Calculated properties

DFT (PBEsol) gives KLiTa$_{2}$O$_{6}$ (R3) a density of 5.546 g cm⁻³, a mean nearest-neighbor separation of 2.010 Å, an a-axis lattice constant of 5.310 Å, a c-axis length of 18.54 Å and an average of the 6 shortest interatomic distances from the K site of 2.748 Å.

DFT (PBE) gives Pb2Si3C3Sn2 (R3m) a density of 6.391 g cm⁻³, a mean nearest-neighbor separation of 2.186 Å, an a-axis lattice constant of 3.367 Å, a c-axis length of 61.30 Å and a mean first-shell distance at the Pb site of 3.257 Å.

DFT (PBEsol) gives Na$_{5}$LiTe$_{6}$ (P$\bar{6}$2m) a density of 4.055 g cm⁻³, a mean nearest-neighbor separation of 3.081 Å, an a-axis lattice constant of 8.287 Å, a c-axis length of 6.111 Å and a mean first-shell distance at the Te site of 3.005 Å.

PBE+D3(BJ) gives AlGaN$_{2}$ (P3m1) a density of 3.425 g cm⁻³, a mean nearest-neighbor separation of 1.824 Å, an a-axis lattice constant of 3.160 Å, a c-axis length of 20.98 Å and an average of the 3 shortest interatomic distances from the Ga site of 1.824 Å.

DFT (PBEsol) predicts that SiNbCN (R3m) has a density of 6.519 g cm⁻³, a mean nearest-neighbor separation of 2.041 Å, an a-axis lattice constant of 2.874 Å, a c-axis length of 15.70 Å and an average of the 6 shortest interatomic distances from the Si site of 1.986 Å.

DFT (PBEsol) predicts that KPdS$_{6}$I (P312) has a density of 3.217 g cm⁻³, a mean nearest-neighbor separation of 2.451 Å, an a-axis lattice constant of 6.124 Å, a c-axis length of 7.387 Å and an average of the 6 shortest interatomic distances from the Pd site of 2.338 Å.

PBE+D3(BJ) gives ZrSeTe (R3m) a density of 6.098 g cm⁻³, a mean nearest-neighbor separation of 2.766 Å, an a-axis lattice constant of 3.758 Å, a c-axis length of 19.89 Å and an average of the 6 shortest interatomic distances from the Zr site of 2.806 Å.

DFT (PBE) predicts that Li$_{8}$SrCdB$_{4}$O$_{12}$ (P2/m) has a density of 2.970 g cm⁻³, a mean nearest-neighbor separation of 1.648 Å, an a-axis lattice constant of 8.376 Å, a lattice parameter b of 3.523 Å, a c-axis length of 9.305 Å and a β (conventional cell) of 91.85 deg.